DFT results

diaspore-type scandium oxyhydroxide; r²SCAN; depth of the self-trapped hole's level 1.85 eV; hole self-trapping energy 0.591 eV
Ni7VSi16 (111) surface (space group Fm-3m, No. 225); r²SCAN; surface energy 1.2 J/m²